Simulation summary

MgCdSe2 [R3m] by DFT-HSE06 -> calculated E_g (direct) 2.161 eV
Mg3ZnSe4 [P-43m] by PBE0 -> calculated E_g (direct) 3.849 eV